Computed values

Ba₂Si (dibarium silicide) (space group Fm3̄m), (111)-oriented surface; the study of adsorption in HSE06+D4 (starting from r2SCAN's structures); ΔE_S* (HSE06+D4): -2.61 eV
ordered In₀.₇₅Ga₀.₂₅N (space group Pmn2₁), (010)-oriented surface; the study of adsorption in HSE06+D4 (starting from r2SCAN's structures); ΔE_S* (HSE06+D4): -0.76 eV